r²SCAN predicts that Ca1 Cu1 La2 (Cmcm) has an ε_2^inter(3 eV) of 6.5 and an ε_2^inter(5 eV) of 4.0. r²SCAN predicts that Rh3 Ti2 (I4/mmm) has an ε_2^inter(3 eV) of 26 and an ε_2^inter(5 eV) of 13.